{"compound": "Pd4CuSb", "space_group": "Cmmm", "method": "r2SCAN", "unscreened plasma energy of the conduction electrons [eV]": 5.94, "minimum unscreened plasma energy over polarizations [eV]": 5.80, "localized surface plasmon resonance quality factor −ε1/ε2 at 633 nm": 0.55, "solar energy absorption of an opaque layer [%]": 35, "luminous transmittance of a 10 nm thick film [%]": 33, "width of the hyperbolic frequency range [eV]": 0.00}
{"compound": "Pt2RhS4", "space_group": "No. 74", "method": "r2SCAN", "interband ε2 at 3 eV": 10, "interband ε2 at 5 eV": 5.9}
{"compound": "LiIn4Cl5", "space_group": "I4/m", "method": "r2SCAN+rVV10", "conduction-band effective mass [m0]": 0.28}
{"compound": "Sr3NiRu2O9", "space_group": "No. 164", "method": "r2SCAN+U", "hull distance [meV per atom]": 0.0, "density ρ [g/cm³]": 6.10}
{"compound": "Ac2Ti2O5S2", "space_group": "No. 139", "method": "r2SCAN", "Ti–O nearest-neighbor distance [Å]": 1.79, "Ac–O nearest-neighbor distance [Å]": 2.63, "Ac–S nearest-neighbor distance [Å]": 2.95}
{"compound": "Sc6NiSi2", "space_group": "P-62m", "method": "r2SCAN", "average Bader charge of Sc [e]": 1.32, "average Bader charge of Ni [e]": -3.03, "average Bader charge of Si [e]": -2.43}
{"compound": "RbBiF4", "space_group": "Pmmn", "method": "r2SCAN", "valence-band separation Ev1 − Ev2 [eV]": 0.00}
{"compound": "Sc5RuAl4", "space_group": "No. 123", "method": "r2SCAN", "3d-projected electron count per Sc site in the occupied bands": 1.9, "Sc 3d-band center vs. EF (occupied states) [eV]": -1.87, "4d-projected electron count per Ru site in the occupied bands": 7.4, "Ru 4d-band center vs. EF (occupied states) [eV]": -2.16, "3p-projected electron count per Al site in the occupied bands": 2.4, "Al 3p-band center vs. EF (occupied states) [eV]": -2.58}
{"compound": "ordered Hf0.5Zr0.5Zn", "space_group": "No. 225", "method": "r2SCAN", "DOS at EF [per eV per atom]": 0.18}
{"compound": "Zr5FeBi2", "space_group": "No. 55", "method": "r2SCAN", "Weiss temperature [K]": 39}
{"compound": "Ba3Pt", "space_group": "No. 63", "method": "r2SCAN+rVV10", "ΔEf [eV/atom]": -0.5}
{"compound": "Y3Rh9B2As", "space_group": "No. 164", "method": "r2SCAN", "calculated band gap [eV]": 0.0}
{"compound": "CoPtRuO6", "space_group": "No. 163", "method": "r2SCAN+U", "Ru–O nearest-neighbor distance [Å]": 1.95, "Pt–O nearest-neighbor distance [Å]": 1.98, "Co–O nearest-neighbor distance [Å]": 2.08}
{"compound": "Mn2VF8", "space_group": "No. 121", "method": "r2SCAN+U", "ΔEf [eV/atom]": -2.9}
{"compound": "Ta3V3Rh2", "space_group": "No. 155", "method": "r2SCAN", "mean interband ε″ (800–2500 nm)": 63}
{"compound": "La2RhIrGe4", "space_group": "Amm2", "method": "r2SCAN", "remark": "metallic, and in good metals electrons carry most of the heat", "Pugh's ratio B/G": 2.52, "longitudinal sound velocity [km/s]": 4.42, "shear wave velocity [km/s]": 2.25, "mean sound speed [km/s]": 2.52, "Debye temp. [K]": 273, "amorphous limit of the lattice thermal conductivity [W m-1 K-1]": 0.66}